Computed values

Eu-Ag-Cu compound EuAgCu$_5$ (space group Pnma) / PBE+U / maximum local spin moment: 6.700 Bohr magnetons
MoSi$_4$C$_5$ (space group P3m1) / PBEsol / formation energy per atom: -0.04 eV per atom